DFT results

compound; symmetry; theory; result
YbAcON; Pca21; HSE06; "theoretical smallest direct gap 0.85 eV; theoretical E_gap with SO coupling 0.53 eV; theoretical smallest direct gap including spin–orbit coupling (SOC) 0.53 eV"
scandium palladium germanide Sc4Pd3Ge; R-3m; r2SCAN; "orbital-resolved DOS at EF for Sc 3d (eV⁻¹ per Sc atom) 0.78; orbital-resolved DOS at EF for Pd 4d (eV⁻¹ per Pd atom) 0.19; orbital-resolved DOS at EF for Ge 4s (eV⁻¹ per Ge atom) 0.016; orbital-resolved DOS at EF for Ge 4p (eV⁻¹ per Ge atom) 0.26"
SnB2O3F2; P31m; r²SCAN shifted to the HSE06 gap; "energy at which direct absorption first reaches 1 per micrometre 5.96 eV; theoretical onset energy in excess of the band gap Eg 0.20 eV; energy at which direct absorption first reaches 10 per micrometre 6.01 eV; α at 589 nm (direct transitions only) 0.00 per μm; ideal solar conversion efficiency of a 0.5 micron thick PV cell without phonon-assisted absorption 0.0 %"
calcium scandium selenide Ca3ScSe4; P4/mmm; r2SCAN; volume per atom 24 Å³/atom
La3Ni3Sn; P63/m; r2SCAN; "average Bader charge of La 1.23 e; average Bader charge of Ni -0.67 e; average Bader charge of Sn -1.69 e"
KSnMoF6; P3; r²SCAN+U; "potassium 3p occupation number per atom 6.0; centroid of the occupied K 3p PDOS (E_VBM = 0) -11.81 eV; tin 5s occupation number per atom 1.8; centroid of the occupied Sn 5s PDOS (E_VBM = 0) -3.62 eV; tin 5p occupation number per atom 0.8; centroid of the occupied Sn 5p PDOS (E_VBM = 0) -4.26 eV"
In3GaBi4; P-43m; r²SCAN+rVV10; "R(450 nm) 49 %; R(550 nm) 55 %; R(633 nm) 58 %; R(650 nm) 59 %"
thallium bismuth scandium sulfide Tl3Bi2ScS6; C2/m; r²SCAN+rVV10 shifted to the HSE06 gap; "theoretical onset energy in excess of the band gap Eg 0.78 eV; energy at which direct absorption first reaches 10 per micrometre 2.56 eV; α at 589 nm (direct transitions only) 0.32 per μm; ideal solar conversion efficiency of a 0.5 micron thick PV cell without phonon-assisted absorption 11.4 %"